[r²SCAN] amorphous In-Ga-Zn oxide (In:Ga:Zn = 5:1:3), O atom (bonded to 3 In at 2.06 to 2.18 Å), defect-free, quenched sample 3 (remark: such values missed their lab check; a learned potential made the glass): nuclear quadrupole coupling constant C_Q of ¹⁷O = 4.85 MHz, quadrupolar asymmetry parameter ηQ = 0.39
[GGA-PBEsol] polar o-ZrO2 with 6.25% of the cations replaced by Lu and 1.56% of the O sites left vacant as compensation, stress-free, one quasi-random Zr30Lu2O63 cell, uniform polarization reversal with the polar and spacer layers swapping roles (remark: not checked against measurements): polarization reversal barrier = 33.9 meV per formula unit, ΔE(reversed − initial), same dopant site occupancy = 14.4 meV per formula unit, spontaneous polarisation along c, taken as half the switched charge = 49.1 μC/cm²